Relaxed structures from a DFT study of Zr substituting for Co at the coincidence interface of Si-terminated CoSi2(111) with Ta-terminated WC-type TaN(0001)

They can include metastable forms and reference structures, such as a clean host or a free molecule. Learned potentials proposed many of the starting structures, and made any amorphous part.

A periodic cell (Co31Si64Zr), relaxed in r2SCAN:
96
Lattice="10.6311 0 0 0 10.6311 0 0 0 10.6311" pbc="T T T"
Zr 5.306 2.624 0.001
Co 7.948 2.62 0.001
Co 5.305 5.273 0
Co 10.622 5.315 0.001
Co 2.678 8.002 0.001
Co 7.933 8 0
Co 10.621 10.613 0.001
Si 1.282 1.315 1.338
Si 9.329 1.317 1.342
Si 1.3 3.979 1.331
Si 9.313 3.978 1.329
Si 6.639 6.649 1.331
Si 1.319 6.659 1.318
Si 3.972 6.653 1.335
Si 9.293 6.66 1.322
Si 1.291 9.277 1.341
Si 3.977 9.299 1.33
Si 6.637 9.302 1.334
Si 9.32 9.272 1.335
Si 3.809 1.227 1.499
Si 6.796 1.211 1.491
Si 3.847 4.106 1.462
Si 6.764 4.106 1.463
Co 5.306 2.622 2.644
Co 5.306 8 2.628
Co 10.622 2.652 2.665
Co 2.608 5.352 2.696
Co 8.001 5.352 2.696
Co 10.621 7.955 2.662
Co 2.614 10.573 2.693
Co 8.004 10.575 2.698
Si 1.305 1.315 4.002
Si 3.967 1.315 4.026
Si 6.645 1.318 4.026
Si 9.309 1.314 4
Si 1.307 3.978 4
Si 3.974 3.981 4.008
Si 6.637 3.978 4.006
Si 9.304 3.983 4.001
Si 1.3 6.65 4.007
Si 9.312 6.645 4.004
Si 3.988 6.659 3.987
Si 6.624 6.659 3.991
Si 1.305 9.27 4
Si 3.968 9.276 4.015
Si 6.645 9.273 4.011
Si 9.308 9.272 4.006
Co 2.64 2.651 5.317
Co 7.971 2.651 5.316
Co 5.306 5.315 5.316
Co 10.622 5.308 5.316
Co 2.644 7.955 5.316
Co 7.969 7.953 5.315
Co 5.307 10.613 5.315
Co 10.622 10.612 5.316
Si 1.306 1.312 6.629
Si 3.966 1.316 6.607
Si 6.647 1.314 6.605
Si 9.306 1.315 6.633
Si 1.306 3.983 6.634
Si 3.977 3.978 6.624
Si 6.634 3.98 6.627
Si 9.308 3.978 6.63
Si 1.302 6.646 6.624
Si 9.31 6.649 6.627
Si 3.986 6.661 6.645
Si 6.627 6.657 6.641
Si 1.302 9.271 6.63
Si 3.972 9.273 6.617
Si 6.644 9.275 6.618
Si 9.308 9.27 6.628
Co 2.61 5.353 7.936
Co 8.003 5.35 7.935
Co 2.611 10.572 7.935
Co 8 10.574 7.939
Co 5.305 2.621 7.988
Co 10.622 2.65 7.967
Co 5.307 8 8.003
Co 10.621 7.954 7.969
Si 3.816 1.216 9.136
Si 6.798 1.222 9.136
Si 3.845 4.108 9.172
Si 6.767 4.104 9.169
Si 1.281 1.315 9.293
Si 9.332 1.314 9.29
Si 1.301 3.978 9.3
Si 9.311 3.979 9.303
Si 1.316 6.662 9.314
Si 3.975 6.651 9.297
Si 6.637 6.651 9.3
Si 9.296 6.658 9.311
Si 1.294 9.273 9.292
Si 3.977 9.304 9.303
Si 6.641 9.294 9.295
Si 9.319 9.275 9.295
Co 2.666 2.62 10.63

A periodic cell (Co31Si64Zr), relaxed in r2SCAN:
96
Lattice="10.6311 0 0 0 10.6311 0 0 0 10.6311" pbc="T T T"
Zr 6.022 0.275 0.005
Co 2.574 2.684 0.007
Co 7.996 2.692 0.007
Co 5.256 5.332 0.008
Co 10.605 5.367 0.005
Co 2.701 8.003 0.008
Co 7.87 8.049 0.007
Co 0.009 10.605 0.007
Si 1.317 1.318 1.346
Si 9.389 1.316 1.327
Si 3.862 1.363 1.342
Si 1.282 4.014 1.339
Si 3.925 4.001 1.33
Si 9.322 4.027 1.347
Si 6.608 4.097 1.32
Si 1.326 6.667 1.325
Si 9.256 6.675 1.322
Si 1.328 9.286 1.334
Si 4.042 9.293 1.342
Si 9.308 9.3 1.33
Si 3.943 6.636 1.368
Si 6.595 6.613 1.356
Si 6.678 9.046 1.617
Si 7.027 1.762 1.736
Co 7.917 0.001 2.636
Co 5.284 2.653 2.625
Co 10.603 7.979 2.649
Co 2.653 10.606 2.649
Co 10.625 2.65 2.673
Co 2.611 5.306 2.673
Co 7.956 5.329 2.661
Co 5.25 7.893 2.766
Si 1.317 1.31 3.993
Si 3.953 1.321 3.992
Si 9.29 1.319 3.999
Si 1.3 3.977 4.008
Si 3.947 3.97 3.986
Si 6.624 3.99 3.994
Si 9.275 3.982 3.994
Si 1.277 6.636 3.986
Si 3.917 6.593 4.035
Si 6.626 6.605 4.036
Si 9.285 6.644 3.989
Si 1.301 9.299 3.983
Si 3.925 9.274 4.015
Si 9.279 9.306 3.99
Si 6.586 1.317 4.071
Si 6.613 9.275 4.053
Co 2.64 2.643 5.322
Co 7.944 2.647 5.321
Co 5.28 5.261 5.324
Co 10.596 5.308 5.321
Co 2.583 7.954 5.323
Co 7.969 7.97 5.322
Co 5.26 10.613 5.322
Co 10.604 10.624 5.321
Si 1.316 1.308 6.649
Si 6.59 1.315 6.573
Si 9.288 1.321 6.643
Si 1.3 3.978 6.637
Si 3.915 6.597 6.612
Si 6.626 6.603 6.61
Si 3.928 9.271 6.629
Si 6.611 9.278 6.592
Si 3.952 1.325 6.654
Si 3.947 3.968 6.66
Si 6.622 3.991 6.651
Si 9.277 3.981 6.65
Si 1.279 6.632 6.659
Si 9.285 6.646 6.655
Si 1.3 9.303 6.661
Si 9.28 9.303 6.654
Co 5.249 7.895 7.883
Co 7.918 0.002 8.01
Co 10.624 2.65 7.97
Co 5.284 2.653 8.021
Co 2.611 5.305 7.975
Co 7.955 5.329 7.982
Co 10.605 7.979 7.994
Co 2.652 10.607 7.993
Si 7.03 1.764 8.907
Si 6.683 9.046 9.028
Si 1.316 1.323 9.299
Si 9.39 1.314 9.317
Si 3.862 1.358 9.305
Si 1.282 4.009 9.306
Si 3.925 4.002 9.317
Si 9.319 4.029 9.297
Si 6.611 4.097 9.326
Si 3.945 6.635 9.279
Si 6.593 6.614 9.289
Si 1.326 6.671 9.319
Si 9.258 6.672 9.32
Si 1.33 9.283 9.311
Si 4.04 9.299 9.306
Si 9.308 9.303 9.312

A periodic cell (Co34N36Si70Ta48Zr), relaxed in r2SCAN with the first 45 atoms held:
189
Lattice="9.3964 3.255 0 -7.5171 6.51 0 -0.1639 0.9145 26.5371" pbc="T T T"
Si 1.687 0.742 0.128
Si -0.131 4.011 0.103
Si 3.576 4.045 0.129
Si 7.318 3.988 0.099
Si -3.946 4.058 0.101
Si -2.024 7.272 0.135
Si 1.707 7.274 0.096
N 1.868 2.199 21.622
N -0.972 2.737 21.575
N 6.531 3.838 21.599
N 3.727 4.382 21.619
N 0.939 4.903 21.608
N -1.88 5.462 21.583
N -4.708 6.033 21.604
N 5.61 6.568 21.572
N -2.832 8.194 21.626
N 2.803 7.103 21.67
N -0.011 7.632 21.677
N 1.852 9.805 21.669
Ta 0.573 3.221 23.025
Ta 5.259 4.99 23.018
Ta -3.072 6.56 23.031
Ta -2.212 3.837 23.082
Ta 8.086 4.396 23.073
Ta 2.438 5.461 23.113
Ta -0.325 5.97 23.085
Ta -5.94 7.055 23.11
Ta 4.397 7.661 23.074
Ta -1.253 8.77 23.114
Ta 3.425 2.756 23.169
Ta 1.547 8.18 23.328
Si 5.187 3.729 25.204
Si 1.699 3.808 25.207
Si 3.328 7.011 25.234
Si -0.369 7.232 25.238
Si -4.138 7.261 25.209
Si 1.672 10.322 25.232
Si -2.219 3.852 25.54
Co -0.35 2.758 25.626
Co -2.204 6.015 25.647
Co 5.301 6.028 25.629
Co -5.937 5.936 25.697
Co 1.456 6.027 25.702
Co -0.284 9.345 25.703
Co 3.421 2.764 26.134
Si -0.192 1.845 1.555
Si -5.821 5.102 1.568
Si -2.053 5.111 1.561
Si 1.688 5.111 1.571
Si 5.449 5.119 1.558
Si -0.177 8.371 1.573
Si 3.568 1.857 1.78
Co -3.934 4.027 2.323
Co -0.19 4.014 2.322
Co 7.325 4.032 2.326
Co 1.695 7.28 2.327
Co 1.656 0.749 2.358
Co 3.572 4.064 2.361
Co -2.034 7.264 2.362
Si -2.068 2.94 3.116
Si 1.678 2.941 3.117
Si 5.458 2.949 3.12
Si -3.947 6.186 3.113
Si -0.165 6.176 3.102
Si 3.577 6.225 3.106
Si 1.664 9.44 3.122
Si 1.665 0.772 4.647
Si -3.953 4.036 4.625
Si -0.214 4.022 4.623
Si 3.549 4.032 4.649
Si 7.31 4.035 4.631
Si 1.679 7.293 4.628
Si -2.088 7.297 4.65
Co -2.091 2.941 5.406
Co 1.662 2.934 5.389
Co 5.43 2.958 5.398
Co -3.968 6.209 5.385
Co -0.209 6.201 5.368
Co 3.569 6.208 5.377
Co 1.665 9.463 5.402
Si 3.546 1.866 6.148
Si -2.088 5.12 6.123
Si 1.673 5.118 6.075
Si -0.211 8.367 6.129
Si 3.551 8.376 6.13
Si -0.218 1.865 6.17
Si 5.432 5.117 6.185
Si -0.22 6.195 7.646
Si 3.579 6.198 7.641
Si 1.635 2.941 7.664
Si -2.139 2.958 7.687
Si 5.42 2.966 7.666
Si -3.979 6.228 7.654
Si 1.658 9.473 7.678
Co 1.705 5.128 8.325
Co 3.539 1.894 8.448
Co -2.118 5.127 8.409
Co -0.236 8.374 8.413
Co 3.57 8.35 8.425
Co -0.278 1.895 8.5
Co 5.407 5.108 8.536
Si -5.876 7.286 9.079
Si 1.664 7.304 9.122
Si -3.985 4.015 9.247
Si 3.54 4.016 9.22
Si -0.197 4.086 9.216
Si -2.127 7.308 9.2
Si 7.273 4.028 9.265
Si 1.819 5.195 10.487
Si -2.299 5.211 10.587
Si -0.271 8.389 10.576
Si 3.453 1.843 10.695
Si -0.303 1.897 10.749
Si 3.535 8.331 10.674
Si 5.362 5.08 10.803
Co -5.959 7.238 11.287
Co 1.669 7.229 11.441
Co -2.193 7.239 11.602
Co 7.112 3.847 11.771
Co -3.857 3.971 11.792
Co 3.351 4.102 11.811
Zr -0.167 4.629 12.044
Si -2.05 2.696 12.218
Si 5.14 2.902 12.174
Si -4.257 6.202 12.238
Si 3.581 6.316 12.192
Si 1.692 9.482 12.198
Si 1.68 2.627 12.344
Si -0.176 7.238 12.566
Ta 5.313 4.948 14.154
Ta 8.119 4.361 14.338
Ta 2.447 5.454 14.347
Ta -5.947 7.098 14.272
Ta 4.401 7.658 14.35
Ta 3.449 2.775 14.367
Ta -2.193 3.873 14.432
Ta -3.075 6.572 14.424
Ta 1.563 8.142 14.396
Ta -1.256 8.729 14.39
Ta 0.596 3.271 14.507
Ta -0.338 5.956 14.579
N 1.892 2.199 15.846
N 6.566 3.858 15.793
N 3.743 4.389 15.782
N -4.696 6.023 15.811
N 5.605 6.55 15.8
N 2.817 7.077 15.834
N 1.873 9.795 15.81
N -0.973 2.739 15.88
N 0.937 4.904 15.928
N -1.904 5.459 15.943
N 0 7.65 15.902
N -2.82 8.194 15.864
Ta 5.307 4.926 17.234
Ta 3.439 2.755 17.28
Ta 0.618 3.283 17.32
Ta -2.215 3.828 17.302
Ta 8.13 4.376 17.273
Ta 2.501 5.467 17.288
Ta -3.149 6.556 17.302
Ta -5.961 7.088 17.267
Ta 4.367 7.635 17.267
Ta 1.56 8.18 17.302
Ta -1.263 8.728 17.294
Ta -0.321 6.012 17.353
N 1.875 2.2 18.735
N -0.961 2.741 18.736
N 6.559 3.842 18.716
N 3.745 4.383 18.722
N -4.718 6.01 18.725
N 5.612 6.548 18.715
N 2.804 7.097 18.745
N -2.832 8.187 18.74
N 1.865 9.802 18.74
N 0.938 4.921 18.754
N -1.897 5.464 18.751
N -0.005 7.647 18.763
Ta 3.43 2.755 20.193
Ta 0.614 3.289 20.178
Ta -2.212 3.836 20.17
Ta 8.121 4.371 20.18
Ta 5.302 4.923 20.155
Ta 2.494 5.47 20.197
Ta -0.319 6.01 20.204
Ta -3.148 6.557 20.177
Ta -5.971 7.092 20.19
Ta 4.363 7.645 20.178
Ta 1.552 8.18 20.241
Ta -1.268 8.722 20.198

A periodic cell (Co34N36Si70Ta48Zr), relaxed in r2SCAN with the first 45 atoms held:
189
Lattice="9.3964 3.255 0 -7.5171 6.51 0 -0.1639 0.9145 26.5371" pbc="T T T"
Si 1.687 0.742 0.128
Si -0.131 4.011 0.103
Si 3.576 4.045 0.129
Si 7.318 3.988 0.099
Si -3.946 4.058 0.101
Si -2.024 7.272 0.135
Si 1.707 7.274 0.096
N 1.868 2.199 21.622
N -0.972 2.737 21.575
N 6.531 3.838 21.599
N 3.727 4.382 21.619
N 0.939 4.903 21.608
N -1.88 5.462 21.583
N -4.708 6.033 21.604
N 5.61 6.568 21.572
N -2.832 8.194 21.626
N 2.803 7.103 21.67
N -0.011 7.632 21.677
N 1.852 9.805 21.669
Ta 0.573 3.221 23.025
Ta 5.259 4.99 23.018
Ta -3.072 6.56 23.031
Ta -2.212 3.837 23.082
Ta 8.086 4.396 23.073
Ta 2.438 5.461 23.113
Ta -0.325 5.97 23.085
Ta -5.94 7.055 23.11
Ta 4.397 7.661 23.074
Ta -1.253 8.77 23.114
Ta 3.425 2.756 23.169
Ta 1.547 8.18 23.328
Si 5.187 3.729 25.204
Si 1.699 3.808 25.207
Si 3.328 7.011 25.234
Si -0.369 7.232 25.238
Si -4.138 7.261 25.209
Si 1.672 10.322 25.232
Si -2.219 3.852 25.54
Co -0.35 2.758 25.626
Co -2.204 6.015 25.647
Co 5.301 6.028 25.629
Co -5.937 5.936 25.697
Co 1.456 6.027 25.702
Co -0.284 9.345 25.703
Co 3.421 2.764 26.134
Si -0.22 1.813 1.554
Si -2.086 5.081 1.563
Si 1.66 5.08 1.571
Si 5.418 5.089 1.559
Si -0.206 8.338 1.573
Si 3.545 8.325 1.569
Si 3.527 1.815 1.779
Co -3.975 3.989 2.327
Co -0.225 3.978 2.321
Co 7.29 3.994 2.321
Co 1.66 7.24 2.325
Co 1.618 0.709 2.361
Co 3.537 4.026 2.359
Co -2.073 7.227 2.362
Si -2.112 2.896 3.104
Si 1.637 2.9 3.111
Si 5.415 2.906 3.109
Si -3.992 6.14 3.124
Si -0.206 6.133 3.098
Si 3.532 6.178 3.123
Si 1.622 9.393 3.115
Si -0.294 3.938 4.622
Si 7.237 3.949 4.623
Si -4.044 3.953 4.632
Si 3.466 3.959 4.649
Si -5.929 7.199 4.648
Si 1.605 7.2 4.626
Si -2.174 7.206 4.651
Co -2.181 2.852 5.389
Co 1.578 2.855 5.382
Co 5.345 2.875 5.381
Co -4.064 6.114 5.404
Co -0.29 6.107 5.364
Co 3.476 6.122 5.408
Co 1.593 9.363 5.387
Si -0.305 1.764 6.136
Si 3.458 1.777 6.129
Si -2.175 5.025 6.11
Si 1.58 5.026 6.121
Si -0.296 8.276 6.085
Si 5.337 5.029 6.184
Si 3.454 8.275 6.175
Si 1.509 2.818 7.649
Si 5.274 2.869 7.642
Si -0.342 6.086 7.643
Si -2.248 2.823 7.662
Si 3.424 6.049 7.684
Si -4.129 6.082 7.677
Si 1.542 9.317 7.662
Co -0.388 8.278 8.34
Co -0.389 1.724 8.439
Co 3.404 1.784 8.422
Co -2.238 4.985 8.392
Co 1.53 4.977 8.402
Co 5.293 4.994 8.537
Co 3.394 8.187 8.506
Si -5.987 7.157 9.076
Si -2.267 7.156 9.124
Si -0.372 3.878 9.175
Si 3.414 3.91 9.248
Si 7.161 3.913 9.221
Si 1.457 7.148 9.225
Si -4.117 3.892 9.263
Si -2.269 4.932 10.548
Si -0.556 8.339 10.502
Si 1.507 4.758 10.577
Si -0.36 1.665 10.691
Si 3.369 1.732 10.668
Si 5.292 4.949 10.805
Si 3.356 8.135 10.756
Co -5.986 7.082 11.286
Co -2.262 7.178 11.451
Co -0.335 3.844 11.551
Co 7.106 3.695 11.818
Co -3.934 3.823 11.776
Co 3.327 4.018 11.794
Zr 0.88 6.852 12.053
Si -2.109 2.587 12.186
Si 1.58 2.574 12.238
Si 5.075 2.779 12.188
Si -4.249 6.074 12.193
Si 3.516 6.207 12.217
Si 1.7 9.475 12.338
Si -1.405 5.535 12.572
Ta 5.33 4.938 14.148
Ta 3.444 2.795 14.344
Ta -5.932 7.138 14.269
Ta 4.429 7.667 14.338
Ta 0.59 3.366 14.417
Ta -2.185 3.866 14.399
Ta 8.14 4.404 14.372
Ta 2.5 5.485 14.426
Ta -3.074 6.601 14.398
Ta -1.192 8.705 14.353
Ta 1.62 8.208 14.51
Ta -0.232 6.049 14.58
N 1.877 2.241 15.806
N 6.584 3.853 15.784
N 3.784 4.386 15.798
N -4.678 6.043 15.808
N 5.632 6.566 15.792
N -2.794 8.22 15.835
N -0.944 2.772 15.863
N 0.971 4.934 15.939
N -1.878 5.49 15.901
N 2.852 7.103 15.883
N 0.031 7.675 15.934
N 1.892 9.854 15.851
Ta 5.329 4.937 17.234
Ta 3.454 2.77 17.267
Ta 0.633 3.306 17.299
Ta -2.194 3.853 17.286
Ta 8.145 4.401 17.28
Ta 2.525 5.481 17.31
Ta -3.13 6.575 17.287
Ta -5.943 7.117 17.267
Ta 4.392 7.656 17.273
Ta 1.581 8.204 17.338
Ta -1.249 8.745 17.29
Ta -0.307 6.028 17.354
N 1.884 2.217 18.728
N -0.947 2.759 18.731
N 6.569 3.853 18.718
N 3.762 4.388 18.723
N -1.886 5.477 18.742
N -4.704 6.025 18.723
N 5.63 6.562 18.712
N -2.821 8.2 18.734
N 1.879 9.823 18.748
N 0.948 4.931 18.754
N 2.821 7.109 18.758
N 0.003 7.659 18.772
Ta 3.436 2.761 20.19
Ta 0.621 3.296 20.174
Ta -2.205 3.844 20.166
Ta 8.127 4.379 20.181
Ta 5.31 4.93 20.155
Ta 2.501 5.475 20.201
Ta -0.313 6.016 20.205
Ta -3.142 6.564 20.172
Ta -5.963 7.101 20.19
Ta 4.372 7.652 20.18
Ta 1.558 8.188 20.249
Ta -1.263 8.728 20.198

A periodic cell (Co34N36Si70Ta48Zr), relaxed in r2SCAN with the first 45 atoms held:
189
Lattice="9.3964 3.255 0 -7.5171 6.51 0 -0.1639 0.9145 26.5371" pbc="T T T"
Si 1.687 0.742 0.128
Si -0.131 4.011 0.103
Si 3.576 4.045 0.129
Si 7.318 3.988 0.099
Si -3.946 4.058 0.101
Si -2.024 7.272 0.135
Si 1.707 7.274 0.096
N 1.868 2.199 21.622
N -0.972 2.737 21.575
N 6.531 3.838 21.599
N 3.727 4.382 21.619
N 0.939 4.903 21.608
N -1.88 5.462 21.583
N -4.708 6.033 21.604
N 5.61 6.568 21.572
N -2.832 8.194 21.626
N 2.803 7.103 21.67
N -0.011 7.632 21.677
N 1.852 9.805 21.669
Ta 0.573 3.221 23.025
Ta 5.259 4.99 23.018
Ta -3.072 6.56 23.031
Ta -2.212 3.837 23.082
Ta 8.086 4.396 23.073
Ta 2.438 5.461 23.113
Ta -0.325 5.97 23.085
Ta -5.94 7.055 23.11
Ta 4.397 7.661 23.074
Ta -1.253 8.77 23.114
Ta 3.425 2.756 23.169
Ta 1.547 8.18 23.328
Si 5.187 3.729 25.204
Si 1.699 3.808 25.207
Si 3.328 7.011 25.234
Si -0.369 7.232 25.238
Si -4.138 7.261 25.209
Si 1.672 10.322 25.232
Si -2.219 3.852 25.54
Co -0.35 2.758 25.626
Co -2.204 6.015 25.647
Co 5.301 6.028 25.629
Co -5.937 5.936 25.697
Co 1.456 6.027 25.702
Co -0.284 9.345 25.703
Co 3.421 2.764 26.134
Si -0.114 1.874 1.558
Si -5.745 5.13 1.572
Si -1.974 5.137 1.559
Si 1.764 5.142 1.572
Si 5.525 5.142 1.555
Si -0.101 8.392 1.57
Si 3.685 1.897 1.781
Co 1.759 0.791 2.349
Co -3.847 4.055 2.319
Co -0.1 4.051 2.323
Co 7.418 4.058 2.321
Co 1.785 7.312 2.333
Co 3.664 4.101 2.366
Co -1.933 7.288 2.369
Si -1.966 2.973 3.097
Si 1.784 2.983 3.11
Si 5.568 2.983 3.123
Si -3.841 6.219 3.101
Si -0.056 6.213 3.129
Si 3.679 6.262 3.119
Si 1.774 9.478 3.116
Si 1.866 0.851 4.641
Si -3.768 4.093 4.62
Si -0.013 4.103 4.623
Si 7.515 4.098 4.622
Si 1.872 7.357 4.638
Si 3.762 4.111 4.653
Si -1.861 7.349 4.653
Co -1.878 3.013 5.372
Co 1.871 3.041 5.381
Co 5.66 3.019 5.397
Co -3.754 6.268 5.366
Co 0.023 6.263 5.418
Co 3.761 6.283 5.397
Co 1.879 9.531 5.396
Si 0.012 1.943 6.129
Si 3.762 1.935 6.064
Si -5.619 5.2 6.131
Si -1.87 5.187 6.116
Si 5.656 5.196 6.141
Si 1.911 5.207 6.19
Si 0.025 8.44 6.167
Si -1.796 3.06 7.646
Si 1.97 3.109 7.642
Si -3.646 6.338 7.64
Si 5.771 3.063 7.67
Si 0.118 6.29 7.694
Si 3.845 6.324 7.666
Si 1.976 9.575 7.675
Co 3.85 2.039 8.308
Co 0.118 2.035 8.436
Co -5.505 5.236 8.42
Co -1.769 5.228 8.4
Co 5.731 5.244 8.444
Co 2.011 5.252 8.54
Co 0.124 8.437 8.49
Si 7.639 4.144 9.069
Si -5.52 7.425 9.105
Si -3.629 4.142 9.213
Si 0.138 4.187 9.246
Si 3.901 4.192 9.215
Si -1.809 7.418 9.209
Si 2.038 7.415 9.269
Si 3.797 2.133 10.472
Si -1.7 5.109 10.589
Si -5.44 5.251 10.602
Si 0.256 2.092 10.684
Si 5.887 5.236 10.686
Si 0.229 8.492 10.74
Si 2.115 5.271 10.805
Co 7.842 4.176 11.27
Co -5.388 7.509 11.404
Co -3.458 4.146 11.649
Co 4.015 4.037 11.793
Co 0.182 4.384 11.816
Co 2.34 7.424 11.75
Zr -2.148 7.315 12.042
Si -1.533 2.89 12.228
Si 1.983 3.109 12.207
Si 4.119 6.201 12.152
Si 0.425 6.605 12.227
Si 2.09 9.68 12.195
Si 6.14 3.375 12.351
Si -4.351 5.983 12.542
Ta 2.398 5.417 14.182
Ta 3.408 2.708 14.348
Ta 8.046 4.343 14.277
Ta 5.228 4.904 14.346
Ta 1.506 8.13 14.345
Ta 0.507 3.276 14.364
Ta -2.304 3.869 14.404
Ta -6.004 7.089 14.362
Ta 4.291 7.601 14.369
Ta -0.435 5.969 14.462
Ta -1.298 8.673 14.516
Ta -3.173 6.544 14.578
N 1.824 2.206 15.82
N -1.03 2.73 15.813
N 6.51 3.839 15.841
N 3.692 4.355 15.783
N 0.886 4.884 15.817
N 5.559 6.537 15.849
N 2.735 7.056 15.8
N 1.819 9.786 15.801
N -1.937 5.444 15.948
N -4.789 5.985 15.887
N -0.042 7.601 15.897
N -2.873 8.176 15.93
Ta 2.452 5.446 17.247
Ta 3.387 2.745 17.285
Ta 0.575 3.276 17.267
Ta -2.249 3.816 17.294
Ta 8.091 4.367 17.262
Ta 5.266 4.913 17.268
Ta -0.353 5.989 17.318
Ta -3.191 6.539 17.348
Ta -6.013 7.081 17.284
Ta 4.32 7.618 17.285
Ta 1.515 8.162 17.288
Ta -1.298 8.713 17.329
N 1.837 2.199 18.731
N -0.983 2.735 18.72
N 6.536 3.836 18.729
N 3.707 4.374 18.722
N 0.91 4.909 18.724
N -4.756 5.997 18.743
N 5.587 6.543 18.726
N 2.769 7.082 18.735
N 1.833 9.79 18.738
N -1.912 5.451 18.751
N -0.028 7.627 18.761
N -2.863 8.182 18.758
Ta 3.412 2.752 20.196
Ta 0.599 3.286 20.165
Ta -2.224 3.831 20.169
Ta 8.108 4.368 20.178
Ta 5.285 4.918 20.162
Ta 2.476 5.464 20.185
Ta -0.33 6.002 20.196
Ta -3.162 6.551 20.186
Ta -5.989 7.089 20.194
Ta 4.345 7.638 20.184
Ta 1.537 8.174 20.237
Ta -1.28 8.716 20.205
